the gas-phase dissociation WCl(OH)⁺ → WCl + OH⁺ / ωB97M-V//ωB97X-D3(BJ) (remark: not checked against measurements) / D(0 K) 10.54 eV
fragmentation pathway [RhCl2(OH)]⁺ → RhCl(OH) + [Cl]⁺ (gas phase) / ωB97M-V//ωB97X-D3(BJ) (remark: not checked against measurements) / D(0 K) 5.28 eV
gas-phase OH elimination from Ga(OH)3⁻ yielding Ga(OH)2⁻ / ωB97M-V//ωB97X-D3(BJ) (remark: not checked against measurements) / D(0 K) 2.76 eV
CO loss from the weakly bound gas-phase complex Ni(C2H4)(CO)3⁻ to give Ni(C2H4)(CO)2⁻ / ωB97M-V//ωB97X-D3(BJ) (remark: not checked against measurements; the double hybrid and the other functionals disagree) / D(0 K) 0.74 eV